[HSE06 on r2SCAN geometries] amorphous gallium zinc oxide with an atomic Ga:Zn ratio of 1:2, O atom (bonded to 2 Ga and 1 Zn; to 2 Ga and 2 Zn without the defect; 2.97 Å from the defect) at interstitial H (charge -1; as a hydroxyl; nearest metals Zn at 2.5 Å, Zn at 2.6 Å, Ga at 2.7 Å, Zn at 2.7 Å and Ga at 2.7 Å) (remark: such values missed their lab check; a learned potential made the glass; metals trap two of the electrons, and in HSE06 such forms are almost never as stable as charge +1; includes a lasting rearrangement of the glass): electric quadrupole coupling constant C_Q of the O-17 nucleus = 4.22 MHz
[r²SCAN] amorphous multicomponent oxide with In, Ga and Zn cations in a mole ratio of 1:3:6, O atom (bonded to 1 In, 1 Ga and 2 Zn; 3.15 Å from the defect) at interstitial H (charge -1; as H on metal; nearest metals Zn at 1.7 Å, Zn at 1.8 Å, Zn at 1.9 Å, Zn at 2.4 Å and Ga at 3.1 Å) (remark: such values missed their lab check; a learned potential made the glass; usually not the lowest form at this charge; includes a lasting rearrangement of the glass): electric quadrupole coupling constant C_Q of the O-17 nucleus = -2.42 MHz, electric-field-gradient (EFG) asymmetry η = 0.75
[r²SCAN] amorphous multicomponent oxide with In, Ga and Zn cations in a mole ratio of 1:4:1, O atom (bonded to 2 Ga and 1 Zn; 3.65 Å from the defect) at an O vacancy holding one H (charge -1; as H on metal; the missing O was bonded to 3 Ga; nearest metals Ga at 1.5 Å, Ga at 2.1 Å, Ga at 2.4 Å, Ga at 3.7 Å and Ga at 3.8 Å) (remark: such values missed their lab check; a learned potential made the glass; metals trap two of the electrons, and in HSE06 such forms are almost never as stable as charge +1): electric quadrupole coupling constant C_Q of the O-17 nucleus = 4.51 MHz, electric-field-gradient (EFG) asymmetry η = 0.28
[LAK on r2SCAN geometries] amorphous gallium zinc oxide with an atomic Ga:Zn ratio of 1:5, O atom (neighbours Ga at 1.80 Å (which has 3 O), Ga at 1.86 Å (4 O), Zn at 1.99 Å (4 O); 2.76 Å from the defect) at an O vacancy (charge +2; the missing O was bonded to 2 Ga and 1 Zn; nearest metals Ga at 2.1 Å, Zn at 2.6 Å, Zn at 3.0 Å, Ga at 3.3 Å and Zn at 3.4 Å) (remark: such values missed their lab check; a learned potential made the glass): electric quadrupole coupling constant C_Q of the O-17 nucleus = 4.91 MHz, electric-field-gradient (EFG) asymmetry η = 0.55
[r²SCAN] amorphous In-Ga-Zn oxide (In:Ga:Zn = 2:3:1), O atom (bonded to 1 In and 2 Ga; 3.92 Å from the defect) (the higher in coupling of 2 such) at interstitial H (charge -1; as a hydroxyl; nearest metals Zn at 2.3 Å, Ga at 2.5 Å, In at 2.7 Å, In at 3.0 Å and Ga at 3.1 Å) (remark: such values missed their lab check; a learned potential made the glass; it may ionize in a larger cell; metals trap two of the electrons, and in HSE06 such forms are almost never as stable as charge +1; includes a lasting rearrangement of the glass): electric quadrupole coupling constant C_Q of the O-17 nucleus = 4.17 MHz, electric-field-gradient (EFG) asymmetry η = 0.85
[LAK on r2SCAN geometries] amorphous Ga-Zn oxide (Ga:Zn = 5:1), O atom (bonded to 3 Ga; 2.74 Å from the defect) at an O vacancy holding two H (charge 0; as two H on metals; the missing O was bonded to 3 Ga; nearest metals Ga at 1.8 Å, Ga at 2.1 Å, Ga at 2.2 Å, Ga at 3.1 Å and Zn at 3.4 Å) (remark: such values missed their lab check; a learned potential made the glass): electric quadrupole coupling constant C_Q of the O-17 nucleus = 4.64 MHz
[LAK on r2SCAN geometries] amorphous In-Ga-Zn oxide (In:Ga:Zn = 1:1:2), O atom (bonded to 1 In and 3 Zn; 3.32 Å from the defect) at an O vacancy with one H 4.8 Å away (charge -1; as H on metal; the missing O was bonded to 1 In and 2 Zn; the metals nearest to the vacant site are In at 1.4 Å, Zn at 2.0 Å, Zn at 2.5 Å, Zn at 3.1 Å and Zn at 3.3 Å) (remark: such values missed their lab check; a learned potential made the glass; metals trap two of the electrons, and in HSE06 such forms are almost never as stable as charge +1; the sign means little, as η is near 1): electric quadrupole coupling constant C_Q of the O-17 nucleus = 2.24 MHz
[HSE06 on r2SCAN geometries] amorphous multicomponent oxide with In, Ga and Zn cations in a mole ratio of 2:1:2, O atom (bonded to 2 In and 1 Ga at 1.86 to 2.17 Å), defect-free, melt-quenched sample 5 (remark: such values missed their lab check; a learned potential made the glass): electric quadrupole coupling constant C_Q of the O-17 nucleus = 5.45 MHz